formula  case  method  remark  ⁶⁷Zn C_Q [MHz]  electric field gradient asymmetry parameter
amorphous phase of InGaZnO4 (3 K/ps quench)  Zn atom (with a share of the trapped electrons; neighbours O at 1.97, 2.03 and 2.18 Å; nearest metal Ga at 2.44 Å; 1.89 Å from the defect) at an O vacancy holding one H (charge -1; as H on metal; the missing O was bonded to 1 In, 1 Ga and 2 Zn; nearest metals Ga at 1.7 Å, Zn at 1.9 Å, In at 2.4 Å, Zn at 2.5 Å and Ga at 3.5 Å)  HSE06 on r2SCAN geometries  such values missed their lab check; a learned potential made the glass; it may ionize in a larger cell; metals trap two of the electrons, and in HSE06 such forms are almost never as stable as charge +1; the sign means little, as η is near 1  -18.3  0.91